crystal, space group, theory, remark, mixing enthalpy with respect to Pnma ScAlO3 and Pnma ScInO3 [meV/atom]
Sc2AlInO6, P21/c, r2SCAN+D3(BJ), doubtful: the cell and its end members may not have kept one structure, 21.81